First-principles data

| crystal | symmetry | system | theory | result |
|---|---|---|---|---|
| Mg6Zr2C | P-3m1, No. 164 | - | r2SCAN | ΔH_f -0.23 eV atom⁻¹ |
| KLaCu2Sb2S6 | Pmn21, No. 31 | - | an optimally tuned hybrid (PBE-based) | tuned short-range Fock exchange fraction α 21.4 %; spread of the Wannier function used for tuning 2.52 Å² |
| Mg2RhPt2 | I4/mmm | (110) surface | PBEsol | work function φ 4.42 eV |
| Zr5Sn3N | P63/mcm, No. 193 | - | r2SCAN | elastic shear modulus 74 GPa; E 187 GPa |